Mo3Rh [Fm-3m, #225]
functional: BEEF-vdW
electronic density of states near the Fermi level (within about 0.2 eV): 1.981 states/eV per atom
average electron speed at the Fermi level: 2.329 10⁵ m/s

RhAl3 [Cmcm, #63]
functional: DFT (r2SCAN)
elastic Debye temperature θD: 487.3 K